{"formula": "formation of cyclo[C(CHCH₂)CHCHCHCH]* and H* from cyclo[C(CHCH₃)CHCHCHCH]* on the Ru(101̄1) facet", "xc": "RPBE//rev-vdW-DF2", "intrinsic activation energy of the surface step, from the adsorbed reactant [eV]": 0.45, "apparent activation energy relative to the gas-phase reactant [eV]": -1.47}
{"formula": "loss of one H atom from adsorbed CH₂C(C)CH to the Mo(111) surface, leaving CHC(C)CH* and H*", "xc": "RPBE//rev-vdW-DF2", "intrinsic activation energy of the surface step, from the adsorbed reactant [eV]": 0.85}